First-principles data

A neutral La interstitial in La₆CN₂O₃ (C2/m) (36 atoms per supercell) was studied in r²SCAN+D3(BJ), where its D(E) averaged from about 0.4 eV below to about 0.4 eV above EF equals 0.315 states/eV per atom.